Calculated properties

Crystal	Case	Method	Remark	Result
clean Ru(0001) surface	bis(ethylcyclopentadienyl)ruthenium adsorbed on a full inhibitor layer of chlorotrimethylsilane (bound by SiMe3Cl → SiC3H8Cl* + ½ H2; 2.5 per nm²), 1.57 nm² supercell	rev-vdW-DF2//r2SCAN+rVV10	not checked against measurements	adsorption energy of the intact molecule, negative when bound -0.58 eV
bare Cu(111)	reaction C2F3O2* + H2 → CF3COOH + H* at a full inhibitor layer of CF3COOH (bound by CF3COOH → C2O2F3* + ½ H2; 6.1 per nm²), 1.48 nm² cell	RPBE//r2SCAN+rVV10	r2SCAN+rVV10 missed its lab check on layers' densities and losses	ΔE‡ (from the adsorbed state) 0.46 eV; ΔE‡ relative to the separated reactants 1.04 eV; final-state energy with products adsorbed, relative to reactants at infinite separation 0.12 eV; E(separated products) − E(separated reactants) -1.32 eV; ΔE_des (gaseous product) -1.44 eV
amorphous HfO2 with 6.7 OH per nm²	reaction O-H* + InMe3 → O-InMe2* + CH4 (InMe3 = trimethylindium) at a full inhibitor layer of (dimethylamino)trimethylsilane (bound by SiMe3(NMe2) + H* → SiC3H9* + C2H7N; 2.5 per nm²), 1.19 nm² cell, gas at 10 Pa	transition-state theory on HSE06-D3(BJ)//r2SCAN+rVV10	not checked against measurements; one patch of a glass that a learned potential made; with estimated vibrations	log10 of the site-normalized net reaction rate in s⁻¹ at 150 °C, with competing channels neglected -1.1; log10 of the site-normalized net reaction rate in s⁻¹ at 250 °C, with competing channels neglected -1.6; log10 of the site-normalized net reaction rate in s⁻¹ at 350 °C, with competing channels neglected -2.0
W-terminated WC(0001), bare	reaction MoO2Cl2 → MoOCl* + O* + Cl* (in which further bonds part too), 0.88 nm² supercell	RPBE//r2SCAN+rVV10	r2SCAN+rVV10 missed its lab check on barriers; a bond of the adsorbed molecule is much longer than in the gas; a lower path may exist; a lower, reacted state exists; a structure isn't fully relaxed; other bonds change too	ΔE‡ (from the adsorbed state) 1.19 eV
hydroxylated monoclinic ZrO2(-111), with 4.5 bridging OH per nm², carrying the product of O-H* + Mo(NMe2)4 → O-Mo(NMe2)3* + HNMe2	reaction Mo(NMe2)3* + H2 → MoH(NMe2)2* + HNMe2 (with further changes of bonds), 1.33 nm² supercell	optB88-vdW//r2SCAN+rVV10	not checked against measurements; other bonds change too; the precursor's own reaction is doubtful	E(separated products) − E(separated reactants) 0.88 eV
clean Mo(110) surface	MoF6 adsorbed on a full inhibitor layer of butylphosphonic acid (bound by BuPO3H2 → PC4H10O3* + ½ H2; 5.9 per nm²), 1.54 nm² supercell	transition-state theory on r2SCAN+rVV10	not checked against measurements; each molecule is taken to wait as the bound ion; the adsorbed precursor is ionized, so this holds only at about one per cell; with estimated vibrations	Arrhenius activation energy E_a,des for desorption of the intact molecule, T = 400 °C 1.37 eV; log10 of the pre-exponential factor for molecular desorption in s⁻¹ at 400 °C 15.3; log10(k_des/s⁻¹) for molecular desorption at 250 °C 2.1; log10(k_des/s⁻¹) for molecular desorption at 400 °C 5.0; log10(k_des/s⁻¹) for molecular desorption at 550 °C 6.9
a-Si3N4 slab terminated by NH2 (4.3 nm⁻²) and NH (4.3 nm⁻²)	reaction C8H18O3P* + H2O → OctPO3H2 + OH* at a full inhibitor layer of octylphosphonic acid (bound by OctPO3H2 + NH2* → PC8H18O3* + NH3; 4.3 per nm²), 1.16 nm² supercell	optB88-vdW//r2SCAN+rVV10	r2SCAN+rVV10 missed its lab check on layers' densities and losses; its edge-sharing tetrahedra may be unusually reactive; one patch of a glass that a learned potential made; the slab has a lower form	ΔE‡ (from the adsorbed state) 1.13 eV; ΔE‡ relative to the separated reactants 1.02 eV; final-state energy with products adsorbed, relative to reactants at infinite separation 0.07 eV; E(separated products) − E(separated reactants) 2.38 eV; ΔE_des (gaseous product) 2.31 eV
TiN (100), bare	bis(acetylacetonato)dioxomolybdenum adsorbed on a full inhibitor layer of aniline (bound by aniline → C6H6N* + ½ H2; 4.5 per nm²), 1.78 nm² supercell	r2SCAN+rVV10	not checked against measurements; its electronic state is in doubt	adsorption energy of the intact molecule, negative when bound -0.68 eV
OH-terminated amorphous InGaZnO4 (6.9 OH nm⁻²)	MoOCl4 adsorbed, 1.16 nm² supercell	transition-state theory on ωB97M-V//r2SCAN+rVV10	not checked against measurements; includes a rearrangement of the surface; one patch of a glass that a learned potential made; the adsorbed molecule has a nearly broken bond; the slab has a lower form	Arrhenius activation energy E_a,des for desorption of the intact molecule, T = 250 °C 2.60 eV; log10(k_des/s⁻¹) for molecular desorption at 150 °C -13.3; log10(k_des/s⁻¹) for molecular desorption at 250 °C -7.4; log10(k_des/s⁻¹) for molecular desorption at 350 °C -3.3; log10(k_des/s⁻¹) for molecular desorption at 450 °C -0.5
amorphous SiO2 with 4.1 OH per nm²	reaction Mo(CO)6 → Mo(CO)5* + CO at a full inhibitor layer of octylphosphonic acid (bound by OctPO3H2 + OH* → PC8H18O3* + H2O; 4.1 per nm²), less one molecule per cell,, 1.45 nm² cell, gas at 10 Pa	transition-state theory on HSE06-D3(BJ)//r2SCAN+rVV10	not checked against measurements; an unconfirmed saddle; one patch of a glass that a learned potential made; the reference layer relaxed to a lower form; the separated products may be too high; the slab has a lower form; with estimated vibrations	log10 of the site-normalized net reaction rate in s⁻¹ at 150 °C, with competing channels neglected -19.8; log10 of the site-normalized net reaction rate in s⁻¹ at 250 °C, with competing channels neglected -16.1; log10 of the site-normalized net reaction rate in s⁻¹ at 350 °C, with competing channels neglected -13.6
clean W(110) surface	reaction C4H9S* → C4H8 + SH* at a full inhibitor layer of butanethiol (bound by BuSH → C4H9S* + ½ H2; 6.1 per nm²), 1.48 nm² supercell	transition-state theory on r2SCAN+rVV10	this method missed its lab check on layers' densities and losses; with estimated vibrations	log10(A/s⁻¹) for the forward reaction at 250 °C 13.0; log10(k_f/s⁻¹) at 250 °C -3.4
disordered RuO2 layer on Ru(0001), with 3.8 OH per nm² (a model of ruthenium's native oxide)	reaction Ru(EtCp)2 → C14H17Ru* + H* (by C-H scission, on the surface's metal atoms; Ru(EtCp)2 = bis(ethylcyclopentadienyl)ruthenium) at a full inhibitor layer of (dimethylamino)trimethylsilane (bound by SiMe3(NMe2) + H* → SiC3H9* + C2H7N; 2.5 per nm²), less one molecule per cell,, 1.57 nm² cell, gas at 10 Pa	transition-state theory on rev-vdW-DF2//r2SCAN+rVV10	not checked against measurements; from a constrained structure, not a true saddle; its electronic state is in doubt; one patch of a glass that a learned potential made; other bonds change too; the product can fall back, so it assumes a further step that takes 1 s; with estimated vibrations	log10 of the site-normalized net reaction rate in s⁻¹ at 150 °C, with competing channels neglected -14.8; log10 of the site-normalized net reaction rate in s⁻¹ at 250 °C, with competing channels neglected -14.7; log10 of the site-normalized net reaction rate in s⁻¹ at 350 °C, with competing channels neglected -14.7
amorphous MoO3 with 4.1 OH/nm² (model of the native oxide on Mo)	bis(ethylcyclopentadienyl)ruthenium adsorbed on a full inhibitor layer of (dimethylamino)trimethylsilane (bound by SiMe3(NMe2) + H* → SiC3H9* + C2H7N; 2.7 per nm²), A = 1.46 nm², P = 10 Pa	transition-state theory on rev-vdW-DF2//r2SCAN+rVV10	not checked against measurements; one patch of a glass that a learned potential made; with estimated vibrations	base-10 logarithm of the equilibrium fractional coverage of the intact adsorbate at 250 °C, without reactions -8.5
clean Co(0001) surface	reaction C4H7O* → C3H7* + CO* at a full inhibitor layer of butanal (bound by butanal → C4H7O* + ½ H2; 6.1 per nm²), 1.47 nm² supercell	r2SCAN+rVV10	this method missed its lab check on layers' densities and losses; the products may lie far above their lowest places	ΔE_rxn to the adsorbed products 0.52 eV
OH-terminated amorphous Al2O3 (7.2 OH nm⁻²)	reaction [C6H5O3P]H* + MoCl5 → [C6H5O3P]MoCl4* + HCl at a full inhibitor layer of phenylphosphonic acid (bound by PhPO3H2 + OH* → PC6H6O3* + H2O; 3.6 per nm²), 1.11 nm² supercell	HSE06-D3(BJ)//r2SCAN+rVV10	not checked against measurements; one patch of a glass that a learned potential made; the slab has a lower form	ΔE‡ relative to the separated reactants 1.08 eV; ΔE‡ (from the adsorbed state) 2.19 eV
pristine Ru(0001) vs. pristine amorphous Al2O3	initial uptake of tricarbonyl(trimethylenemethane)ruthenium with no inhibitor, gas-phase precursor at a pressure of 10 Pa	transition-state theory on optB88-vdW//r2SCAN+rVV10 (no better than guessing on published processes)	r2SCAN+rVV10 missed its lab check on sticking probabilities; first steps on ideal surfaces, not a film's selectivity; one patch of a glass that a learned potential made; the limits are for a further step that takes 1 s or no time; this approach missed its lab check on selectivity; uptake on Ru(0001) may be too high	log10(r_Ru(0001) / r_bare Al2O3), lower limit, at 150 °C 0.0; log10(r_Ru(0001) / r_bare Al2O3), lower limit, at 250 °C 0.3; log10(r_Ru(0001) / r_bare Al2O3), lower limit, at 350 °C 0.9; upper estimate of the decadic logarithm of the uptake-rate ratio of Ru(0001) to unterminated Al2O3 at 150 °C 3.0; upper estimate of the decadic logarithm of the uptake-rate ratio of Ru(0001) to unterminated Al2O3 at 250 °C 3.1; upper estimate of the decadic logarithm of the uptake-rate ratio of Ru(0001) to unterminated Al2O3 at 350 °C 3.1